We ran PBEsol on CaF2-type nickel disilicide (under an applied pressure of 4 GPa) and found that its lowest optical-branch frequency at the BZ center (negative for an imaginary mode) is 325.3 cm⁻¹.

When cubic titanium orthosilicate (#216) is calculated with MACE-MPA-0 (machine-learned potential), the lowest optical-branch frequency at the BZ center (negative for an imaginary mode) is -57.97 cm⁻¹.

We ran r2SCAN on InNa3S2 (Pmmm) and found that its lowest optical-branch frequency at the BZ center (negative for an imaginary mode) is -181.7 cm⁻¹.

We ran PBEsol on tetragonal CdBe₄Se₅ (#119) and found that its lowest optical-branch frequency at the BZ center (negative for an imaginary mode) is 48.36 cm⁻¹.